LAK + Boltzmann transport gives fluorite PtAl2(110) roughened by 0.5 monolayer of its own atoms on random lattice sites (mean of 2 samples, 148 Å² surface cell) (remark: the same calculation in r2SCAN missed its lab check on pure metals) a drift-momentum loss fraction 1 − p on electron scattering (specular = 0) of 0.737, an excess resistivity × film thickness per surface, thick-film limit, mean over current directions of 10.73 μΩ cm nm, a surface-scattering contribution to the resistivity–thickness product per surface, thick-film limit, current along [1-10] of 9.51 μΩ cm nm and a surface-scattering contribution to the resistivity–thickness product per surface, thick-film limit, current along [001] of 11.95 μΩ cm nm.